Task: estimate the r²SCAN result for amorphous InGaZnO4 with one O atom replaced by N (charge -1, as a nitride ion, with N bonded to Zn at 1.88 Å, In at 2.10 Å, In at 2.11 Å, In at 2.20 Å) (remark: a learned potential made the glass).
Answer: harmonic frequency of the defect's highest localized mode with the host clamped 680 cm⁻¹ and Bader charge on that N atom -1.54 e

Task: estimate the r²SCAN result for amorphous Ga2O3 with one O atom replaced by F (charge -1, as a fluoride ion, with two electrons trapped near it, with F bonded to Ga at 2.00 Å, Ga at 2.02 Å) (remark: a learned potential made the glass; the ion has left its site, so it's more like an interstitial near a neutral vacancy).
Answer: harmonic frequency of the defect's highest localized mode with the host clamped 406 cm⁻¹ and Bader charge on that F atom -0.82 e

Q: What does r²SCAN give for F interstitial in amorphous In-Ga-Zn-O (In:Ga:Zn = 5:1:6) (charge -1, as a fluoride ion, with F bonded to Zn at 1.99 Å, In at 2.06 Å) (remark: a learned potential made the glass)?
A: The harmonic frequency of the defect's highest localized mode with the host clamped is 462 cm⁻¹ and the Bader charge on that F atom is -0.78 e.

Q: What does r²SCAN give for F_O in amorphous In-Ga-Zn-O (In:Ga:Zn = 2:2:1) (charge +1, as a fluoride ion, with F bonded to Ga at 1.90 Å, Ga at 1.98 Å, In at 2.52 Å) (remark: a learned potential made the glass)?
A: The harmonic frequency of the defect's highest localized mode with the host clamped is 474 cm⁻¹ and the Bader charge on that F atom is -0.80 e.

Task: estimate the r²SCAN result for a water interstitial (H2O or 2 OH) in amorphous In-Ga-Zn oxide of atomic ratio In:Ga:Zn = 3:1:2 (charge 0, as two hydroxyls, with O bonded to Ga at 2.10 Å, In at 2.31 Å, In at 2.42 Å, and O bonded to Ga at 1.93 Å, In at 2.12 Å, Zn at 2.40 Å) (remark: a learned potential made the glass).
Answer: harmonic frequency of the defect's highest localized mode with the host clamped 3601 cm⁻¹ and average partial charge of that oxygen from Bader analysis -1.29 e

Q: What does r²SCAN give for F interstitial in amorphous In-Ga-Zn-O (In:Ga:Zn = 2:1:3) (charge -1, as a fluoride ion, with F bonded to Zn at 2.06 Å, In at 2.19 Å, Zn at 2.44 Å, In at 2.54 Å) (remark: a learned potential made the glass)?
A: The harmonic frequency of the defect's highest localized mode with the host clamped is 364 cm⁻¹ and the Bader charge on that F atom is -0.81 e.

Q: What does r²SCAN give for F interstitial in amorphous In-Ga-Zn-O (In:Ga:Zn = 3:2:1) (charge -1, as a fluoride ion, with F bonded to In at 2.15 Å, In at 2.27 Å) (remark: a learned potential made the glass)?
A: The harmonic frequency of the defect's highest localized mode with the host clamped is 380 cm⁻¹ and the Bader charge on that F atom is -0.80 e.

Q: What does r²SCAN give for N on O's site in amorphous In-Ga-Zn oxide (In:Ga:Zn = 1:3:2) (charge -1, as a nitride ion, with N bonded to Ga at 1.86 Å, In at 2.04 Å, In at 2.06 Å) (remark: a learned potential made the glass)?
A: The harmonic frequency of the defect's highest localized mode with the host clamped is 752 cm⁻¹ and the Bader charge on that N atom is -1.56 e.